DFT results

crystal, space group, system, method, remark, surface energy [J/m2]
(100)-oriented SrTi3O7 surface, P21/m, -, r²SCAN, -, 0.9
(20-21)-oriented TiWAs2 surface, P-6m2, -, PBEsol, -, 1.9
(110)-oriented Co3P surface, Pnma, -, r²SCAN, -, 1.6
(210)-oriented RbAgCdTe2 surface, Pnma, -, r2SCAN+rVV10, -, 0.4
Lu3O4F, C2/c, (11-1) surface, r²SCAN, perhaps lowered by a distortion, 0.9
(100)-oriented AgGeSbO5 surface, Pna21, -, r²SCAN, -, 1.0
(101)-oriented Pb2BiCu3O7 surface, Pmmm, -, r²SCAN, -, 0.4
(10-14)-oriented MgSi2C2 surface, R-3m, -, r²SCAN, -, 1.8
(10-10)-oriented BeMoN2 surface, P63mc, -, r2SCAN+rVV10, -, 2.7
(01-11)-oriented MnFe6Ge2 surface, P-3m1, -, r²SCAN, -, 2.1
(110)-oriented BeGeN2 surface, Pna21, -, r²SCAN, -, 2.1
ZnIn2GeN4, Pc, (110) surface, r2SCAN+rVV10, may be polar, 1.8